Calculated properties

Task: estimate the ωB97M-V//ωB97X-D3(BJ) result for dissociative electron attachment to gas-phase CrO₂I₂ yielding O⁻ and CrOI₂ (remark: not checked against measurements; unsure, as CCSD(T) disagrees; the double hybrid and the other functionals disagree).
Answer: 0 K thermochemical threshold energy 2.07 eV